Computed values

NaBiSn2O6 (R3)
functional: DFT-PBE
theoretical widest gap near the Fermi level: 2.051 eV
theoretical gap between filled and empty levels: 2.051 eV